DFT results

## tetragonal C2RhTh2 in I4/mmm
DFT (r2SCAN) results
crystallographic density D_x: 10.95 g/cc
ΔE vs. competing phases: 127 meV/atom
E_coh: 7.02 eV per atom
Fermi-level density of states: 0.78 per eV per atom